DFT results

crystal & space group & theory & result \\
\hline
MgRb$_{4}$H$_{6}$ & #128 & r²SCAN shifted to the HSE06 gap & refractive index perpendicular to the c axis at 589 nm 1.69; n (E ∥ c, λ = 589 nm) 1.67 \\
In$_{11}$Sb$_{3}$O$_{24}$ & #1 & r²SCAN shifted to the HSE06 gap & n (λ = 589 nm, E at 22° to c) 2.06; refractive index at 589 nm nearly normal to the bc plane 2.07; real part of the refractive index at 589 nm with the electric field 42° off the b axis 2.07 \\
Pb$_{2}$MnAlO$_{8}$B$_{2}$ & #14 & r²SCAN+U shifted to the HSE06 gap & refractive index along the b axis at 589 nm 1.96; index of refraction at 60° to the a-axis for a wavelength of 589 nm 2.05; n (λ = 589 nm, E at 25° to c) 2.12 \\
Tl2SrCeS4 & P2/m & r²SCAN+rVV10 shifted to the HSE06 gap & index of refraction at 33° to the a-axis for a wavelength of 589 nm 2.78; refractive index along the b axis at 589 nm 2.98; n (λ = 589 nm, E at 15° to c) 3.17 \\
CsPbBF$_{4}$Br$_{2}$ & #115 & r²SCAN shifted to the HSE06 gap+SOC & refractive index perpendicular to the c axis at 589 nm 2.07; n (E ∥ c, λ = 589 nm) 1.68 \\
DyNaSeS & #160 & r²SCAN shifted to the HSE06 gap & refractive index perpendicular to the c axis at 589 nm 2.47; n (E ∥ c, λ = 589 nm) 2.30 \\
C20H12Cl4N2 & P21/c & r²SCAN+rVV10 shifted to the HSE06 gap & index of refraction at 3° to the a-axis for a wavelength of 589 nm 1.67; refractive index along the b axis at 589 nm 2.00; principal refractive index at 589 nm (axis nearly normal to the ab plane) 2.49 \\
TmVO4 & I41/amd & r²SCAN shifted to the HSE06 gap & refractive index perpendicular to the c axis at 589 nm 2.03; n (E ∥ c, λ = 589 nm) 2.22 \\